Simulation summary

compound, space group, case, method, remark, result
CoPd₂AuIn₂, P4̄m2, -, PBEsol+DMFT, -, max. long-lived d moment (PM state) 1.745 μB; largest instantaneous d-electron local moment 1.906 μB
Ta₈V, I4/mmm, -, SevenNet-l3i5 (machine-learned potential), -, modulus of rigidity (Hill average) 21.70 GPa; E_VRH 62.74 GPa; elastic constant C11 234.0 GPa; elastic constant C12 166.1 GPa; elastic constant C13 171.3 GPa; elastic constant C33 235.0 GPa
Ba₄CuAgO₈, Cmmm, -, DFT (r2SCAN), -, enthalpy of formation -1.9 eV atom⁻¹
C₆H₁₂N₃OP, R3m, at 2 gigapascals, MS1, -, electron effective mass m* 1.00 m_e
Co₃NiCu₂, P4mm, -, DFT (r2SCAN), -, enthalpy of formation 0.0 eV atom⁻¹
Co₈Fe₄AlSi₃, Pm3̄m, -, DFT (PBEsol), -, electronic DOS in a window of about ±0.4 eV centered on the Fermi energy 1.038 states/eV per atom; spin polarisation near the Fermi level -65.44 %; maximum local spin moment 2.717 μB
LaBiAl₂O₆, P3̄m1, in the unit cell of LaYAl₂O₆, evGW0@r2SCAN, -, calculated E_gap 3.6 eV
TiRuIr₂Si₅, P3m1, -, PET-OMat-S (machine-learned potential), -, minimum optical phonon frequency ω_min at the Γ point (imaginary modes negative) -64.20 1/cm
MoReTe₄, P6̄m2, -, hybrid DFT (HSE06), -, calculated E_gap 0.0 eV
Ir₂NiCuAl₆, Amm2, at 5 gigapascals, DFT (PBEsol), -, atomic volume 13 Å^3/atom
HfAu₂, I4/mmm, at 9 gigapascals, r2SCAN+SOC, -, electronic DOS in a window of about ±0.2 eV centered on the Fermi energy 0.445 states/eV per atom; average v_F 3.036 10⁵ m/s
Li₂Si₃O₇, Pbcm, -, DFT (r2SCAN), doubtful, harmonic average of the effective mass of holes over crystal directions 4.692 m_e
Pt₃TeSe₃S₂, Cm, "biaxial ε_∥ = -1.5%, (010) plane", OFR2, -, electronic DOS in a window of about ±0.2 eV centered on the Fermi energy 0.181 states/eV per atom
Ti2Nb6C4AsP3, Cm, -, DFT (r2SCAN), -, atomic volume 14 Å^3/atom
Na₂CN₂, C2/m, "(001) plane strained biaxially by +2%, remaining dimensions unchanged", SCAN0, -, calculated minimum direct energy gap 5.170 eV
CsKI₂O₆, Pm, -, DFT (PBEsol), -, E_onset (α = 10 μm⁻¹) 3.176 eV; optical reflectance for 589 nm light 15.35 %; refractive index at a wavelength of 589 nm 2.288; Im(ñ) at 589 nm 0.000; refractive index at a wavelength of 193 nm 1.879; Im(ñ) at 193 nm 0.736